Crystal & Space group & Theory & Lightness (L*) & CIE 1976 a* coordinate & b* (CIELAB color) & C* \\
\hline
Mg8Ir4B & Fd-3m & r2SCAN meta-GGA & 82 & -2 & 3 & 4 \\